- In2O3 (amorphous), O atom (bonded to 3 In; 3.36 Å from the defect) at an O vacancy (charge 0; the missing O was bonded to 4 In; nearest metals In at 1.8 Å, In at 2.0 Å, In at 2.6 Å, In at 3.0 Å and In at 3.7 Å): r²SCAN (remark: such values missed their lab check; a learned potential made the glass; it may ionize in a larger cell) ¹⁷O quadrupolar coupling constant C_Q 5.66 MHz, electric field gradient asymmetry parameter 0.33